Calculated properties

crystal  symmetry  system  method  remark  result
hexagonal gallium nitride  -  Ge_Ga–Fe_Ga center, charge +1, spin 5/2, about Cs symmetry, nucleus: Ga with 4 N at 1.93 to 1.99 Å, 3.18 Å from the atom with the most spin, mean of 2 alike  DD-PBE0 on HSE06 geometries  -  ⁶⁹Ga quadrupole coupling constant 12.6 MHz; site spin magnetisation (Voronoi-cell integration) 0.010 electrons
molybdenum-doped cubic SrTiO3 (space group Pm-3m), 6.25% Ti-site substitution, 1.0×10²¹ cm⁻³  -  periodic array of neutral dopants, at the undoped r2SCAN lattice, site symmetry m-3m, no spin-orbit coupling  r2SCAN  not checked against measurements; another form is close in energy, and other methods may prefer it; its carriers are neither clearly free nor bound  calculated mean position of the majority-spin Mo d level in the band gap with respect to the valence band top 2.11 eV; calculated majority-spin in-gap Mo d level, bottom relative to E_VBM 1.84 eV; calculated top of the majority-spin Mo d impurity band in the band gap, measured from the valence band maximum 2.32 eV; occupancy of the majority-spin in-gap Mo d level 63 %; Mo-projected weight of the spin-majority Mo d gap state 53 %
Ge-Ge bond cleavage by F⁻ in the germanium cluster model GeH2(GeH3)-GeH3 in water  -  4 additional explicit water molecules, 1 M etchant, direct pathway without adduct formation  r2SCAN-D4/SMD//B3LYP-D4  this method missed its lab check  Gibbs energy change ΔG for forming the prereaction complex from the separated reactants at 25 °C 22.2 kJ mol⁻¹; ΔG_INT1 vs. separate reactants (broken bond, new group on the central atom, 25 °C) 132.9 kJ mol⁻¹; Gibbs free energy change at 25 °C from the separated reactants to the second intermediate, with the bond broken and a new group bonded to the central atom 135.4 kJ mol⁻¹; Gibbs free energy of TS3 (H transfer) relative to the separated reactants at 25 °C 144.7 kJ mol⁻¹; ΔG(separated reactants → product complex) at 25 °C 63.3 kJ mol⁻¹
diamond cubic silicon  Fd-3m, no. 227  B_Si–Au_Si center, lowest formation energy configuration for each q  r2SCAN  the spin is unsure  algebraically smallest eigenvalue of Pij, the elastic dipole tensor, in the 0 charge state (positive if the crystal expands) -14.4 eV; second-largest principal component of the elastic dipole tensor for charge state 0 (positive if the defect expands the lattice) -14.0 eV; maximum eigenvalue of the elastic dipole tensor Pij for q = 0 (positive = expansive) 0.4 eV
ruthenium (Ru)  P6_3/mmc, no. 194  periodically ordered alloy containing 1 Mn_Ru per 16 Ru lattice sites, cell formula Ru15Mn, SG P-6m2, charge 0, tensile axis [0001], other σij = 0  r2SCAN  -  μ_tot (per 16-atom cell, 10% tensile strain) 0.69 μ_B; μ_tot (per 16-atom cell, 11.2% tensile strain) 0.53 μ_B; μ_tot (per 16-atom cell, 12.5% tensile strain) 0.25 μ_B; μ_tot (per 16-atom cell, 15% tensile strain) -0.37 μ_B; μ_tot (per 16-atom cell, 17.5% tensile strain) -1.38 μ_B
β-Si3N4(0001) with 6.0 NH2 and 6.0 NH per nm²  -  band of the antisymmetric N-H stretch of weakly hydrogen-bonded NH2 bonded to Hf and Si (the higher in wavenumber of 2 such; one mode per cell) at the reacting site after the step N-H* + N-Hf(NH2)3* → (N)2Hf(NH2)2* + NH3 (earlier: HfCl4 binds at N-H and loses Cl as HCl, then NH3 replaces the grafted group's Cl with NH2, releasing HCl (three times)), 1.5 nm² cell  PBEsol  not checked against measurements; the product may have lower forms  infrared intensity I⊥ (per cell, field perpendicular to the surface plane) 2.7 km/mol
subsurface interstitial P under the TiN(100) surface  -  1.4 P atoms/nm², most stable site 2.15 to 4.3 Å deep  BEEF-vdW on rescaled rev-vdW-DF2 geometries  the same calculation in rev-vdW-DF2 missed its lab check on pure metals; metastable, as a structure with a displaced host atom lies over 1 eV lower  energy change on absorbing one phosphorus atom from PH3 gas, leaving 3/2 H2 in the gas phase (negative if energy is released) 8.36 eV; E − E(P on surface) 8.40 eV
4H-SiC(0001), with one OH on each top Si atom  -  band of the Si-O stretch of OH bonded to Si (3 modes per cell) at the reacting site before the step O-H* + SiMe3(NMe2) → O-SiMe3* + HNMe2, 1.0 nm² cell  PBEsol  an idealized termination  average length of the bonds undergoing the stretching vibration 1.665 Å